Calculated properties

At the r2SCAN+rVV10 level, the reaction B-C + NH3 → B-NH2 + H-C of one molecule with one B-C bond in amorphous SiBCN containing 8 atomic percent hydrogen (modeled as Si28B24N54C8H10) (at one 1.55 Å bond picked as typical, with the attacked B bonded to 2 N and 1 C, and the leaving C to 2 B and 2 Si at angles of 99°, 111° and 118° to the bond, with the molecule beside it, before it reacts) (remark: the glass is a bond-switching model; other bonds change too) shows a separation between the B under attack and the departing C of 1.55 angstrom, a distance between the attacked B and the N of the molecule of 4.52 angstrom, a distance of the transferred hydrogen atom from the molecule's nitrogen atom of 1.03 angstrom and a distance of the transferred hydrogen atom from the leaving carbon atom of 4.83 angstrom.